Calculations on the (11-20) surface of Zr3NbC2N2 (R-3m) (4.8 Å film) with HSE12 yield a theoretical bandgap of 0.00 eV. Calculations on Cs$_{4}$BaSrCd$_{2}$As$_{4}$ (I-42m, #121) with MS2 yield a theoretical bandgap of 0.79 eV.